Calculated properties

Q: What does GGA-PBEsol give for neutral antisite Cd on the Ge sublattice (Cd(Ge)) in ordered CdGe₀.₅Si₀.₅O₃ [R3, rhombohedral] (40-atom cell)?
A: The net spin moment of the cell is 2 μB and the largest spin moment on one atom is 0.214 μB.